First-principles data

SrMgFeH6 [F-43m, no. 216] by DFT-r2SCAN (remark: doubtful) → direction-averaged hole mass mh (harmonic mean) 8.049 mₑ
Li2TaAsO6 [R-3, no. 148] by DFT-PBEsol → direction-averaged hole mass mh (harmonic mean) 2.518 mₑ, VRH shear modulus G 115.6 GPa, Young's modulus (Voigt–Reuss–Hill average) 283.4 GPa, C11 311.2 GPa, C12 57.54 GPa
Cu4In3AlO8 [P2/m], +0.5% uniaxial strain along [001] by DFT-PBEsol (remark: doubtful) → direction-averaged hole mass mh (harmonic mean) 3.096 mₑ
Ba2ZrTiO6 [P4mm, no. 99], -3.6% biaxial strain in (001), no Poisson relaxation by DFT-PBE (remark: doubtful) → direction-averaged hole mass mh (harmonic mean) 1.171 mₑ, ΔE vs. the undeformed cell 48.00 meV/atom
WMo2S6 [Cm, no. 8], +3% biaxial strain in (001), no Poisson relaxation by vdW-DF2 → direction-averaged hole mass mh (harmonic mean) 0.832 mₑ
PbZnSe2 [P3m1, no. 156] by DFT (LDA) → direction-averaged hole mass mh (harmonic mean) 0.507 mₑ
HfPtS4 [P2/m, no. 10], +0.8% [001] uniaxial strain by PBE+D3(BJ) → direction-averaged hole mass mh (harmonic mean) 0.604 mₑ, ΔE vs. the undeformed cell 0.294 meV/atom, σ_uniaxial (tensile > 0) 0.706 GPa
lead(II) metasilicate [Pm-3m, no. 221], (111) in-plane biaxial strain of -0.8% by GLLB-SC → direction-averaged hole mass mh (harmonic mean) 0.589 mₑ
CdGeO3 [R-3c], -2% biaxial strain in the (0001) plane by DFT-PBEsol → direction-averaged hole mass mh (harmonic mean) 1.763 mₑ, ΔE vs. the undeformed cell 12.55 meV/atom, avg. in-plane stress (+ = tension) -9.631 GPa
CaAl2ZrO6 [P4/mmm, no. 123], fixed SrAl2ZrO6 cell by DFT-PBEsol → direction-averaged hole mass mh (harmonic mean) 0.777 mₑ
hafnium germanate [P-4m2, no. 115], fixed HfVO4 cell by revTPSS (remark: doubtful) → direction-averaged hole mass mh (harmonic mean) 1.911 mₑ
Ge2As2Te5 [P-3m1, no. 164], (0001) in-plane biaxial strain of +1.2% by r2SCAN+rVV10 (remark: doubtful: the gap is so narrow that the bands may be inverted) → direction-averaged hole mass mh (harmonic mean) 0.126 mₑ